First-principles data

crystal, symmetry, functional, formation enthalpy [eV per atom]
lanthanum copper oxytelluride, P21/m, r2SCAN, -2.08
Ni3PdSi4, P21/m, r2SCAN, -0.46
Li6VO5Cl, F-43m, r2SCAN, -2.32
LaYTeO6, P212121, r2SCAN, -2.74